Calculated properties

HfO2 [Pca21], La on Hf's site next to Y on Hf's site, charge -1, spin 1/2, about C1 symmetry, nucleus: Y with 7 O at 2.14 to 2.40 Å, part of the defect, 2.23 Å from the atom with the most spin by PBEsol on HSE06 geometries (remark: this charge is never the stable one; the electron may be partly the host's own; the isotropic part lacks core polarization) → A_iso(⁸⁹Y) 4.93 MHz, anisotropic ⁸⁹Y hyperfine parameter b (A∥ = a + 2b) -0.63 MHz